Calculated properties

r²SCAN with half a core hole gives an O atom (of a hydroxyl; neighbours Ga at 1.98 Å (which has 5 O), In at 2.03 Å (4 O); H at 0.990 Å; 0.99 Å from the defect) at interstitial H (charge +1; as a hydroxyl; nearest metals In at 2.4 Å, Ga at 2.4 Å, Ga at 2.5 Å, In at 2.6 Å and In at 3.8 Å) in amorphous indium gallium oxide with an atomic In:Ga ratio of 1:1 (broadening = 1 eV, energy calibrated to expt. ZnO peak) (remark: not checked against measurements; a learned potential made the glass) an oxygen K-edge photoabsorption cross section at peak 1 of 4 of 0.46 Mb, a cross section at the 2nd of 4 maxima in the O K-edge NEXAFS of 0.81 Mb, an oxygen K-edge X-ray absorption cross section at peak 3 of 4 of 1.12 Mb and an O K-edge NEXAFS peak height (absolute cross section, 4th of 4 peaks) of 1.05 Mb. r²SCAN ΔSCF gives the nearest metal to an H on metal at an O vacancy holding one H (charge +1) in amorphous indium zinc oxide with an atomic In:Zn ratio of 1:1 (remark: not checked against measurements; a learned potential made the glass; without the cell's charged background, about 0.2 eV higher per unit of positive charge; some sites aren't minima in HSE06; some sites include a lasting rearrangement of the glass) a site-averaged Zn 2p CLS (14 Zn sites, site BE minus mean Zn BE in the defect-free film) of 0.36 eV, a lowest Zn 2p binding energy shift among 14 Zn sites with respect to the Zn average in the defect-free film of 0.10 eV and a Zn 2p core-level binding energy shift relative to the Zn average in the defect-free film (maximum over 14 sites where the atom is Zn) of 1.01 eV.